DFT results

BLYP gives BaPbFeNbO6 in F-43m a magnetic moment per atom of 0.50 μB/atom.

LDA gives a (100)-oriented surface of AuCu2Zn in I4/mmm (slab thickness = 5.6 Å) an electronic density of states near the Fermi level (within about 0.2 eV) of 0.314 states/eV per atom.

PBEsol+D3(BJ) gives LaCuS2 in P3m1 (remark: doubtful: it includes the strain energy of another functional's geometry) an E_f of -1.43 eV per atom.

HISS predicts that a (100)-oriented surface of MgZn2S3 in Cmc21 (slab thickness = 17.4 Å) has a theoretical electronic band gap of 4.47 eV.